tetragonal PbTiO3 in P4mm, Mn on Ti's site by r2SCAN with HSE06 band edges (remark: less sure for a partly filled d or f shell; the host's gap is unsure; this method missed its lab check) → transition level above valence band (0/-1) 1.43 eV, transition level below conduction band (0/-1) 1.63 eV, transition level above valence band (-1/-2) 1.79 eV, transition level below conduction band (-1/-2) 1.27 eV